La5Ta2O12 [C2/m] by r2SCAN => density of electronic states g(E) within roughly 0.4 eV on either side of the Fermi level 0.091 states/eV per atom
KHS [Cmcm], (100) surface, 7.0 Å film by HSE06 => theoretical Eg 4.04 eV
InGaAl2O6 [C2/c], (001) surface, 10.4 Å film by SevenNet-l3i5+D3(BJ) (machine-learned potential) => surface energy per unit area 1.18 J m-2
orthorhombic Cd3S2Te(0 1 0) slab [Fdd2, orthorhombic], 19.2 Å film by HISS+SOC => VBM depth below vacuum 6.36 eV